First-principles data

With MN15-L, we obtain for InGaAsSb in R3m a DOS near EF (about ±0.2 eV) of 0.034 states/eV per atom.
Calculations on Hf4AsGeN2 in P-6m2 with r²SCAN yield a DOS near EF (about ±0.2 eV) of 0.269 states/eV per atom.